DFT (r2SCAN) run on NiHfP (space group Pnma, #62) finished: interband ε2 (0.5 eV) = 45, interband ε2 (0.75 eV) = 33, interband ε2 (1 eV) = 24, interband ε2 (1.25 eV) = 19, interband ε2 (1.5 eV) = 17, interband ε2 (2 eV) = 22